r²SCAN+U+rVV10 gives Tl₂MnI₂Br₄ in C2/m, no. 12 an electric field gradient Vzz at Tl of 3.88 ×10²¹ V/m², an EFG asymmetry (Tl) of 0.51, an electric field gradient Vzz at Mn of 3.06 ×10²¹ V/m², an EFG asymmetry (Mn) of 0.05, a magnitude of e²qQ/h at the Mn site of 24.4 MHz and a highest Mn NQR frequency of 7.32 MHz.
r²SCAN+rVV10 gives Ba₂InSnS₅ in Cmc2₁, no. 36 an electric field gradient Vzz at In of 7.98 ×10²¹ V/m², an EFG asymmetry (In) of 0.95, a magnitude of e²qQ/h at the In site of 149 MHz, a highest In NQR frequency of 22.9 MHz, an electric field gradient Vzz at Sn of -11.0 ×10²¹ V/m² and an EFG asymmetry (Sn) of 0.81.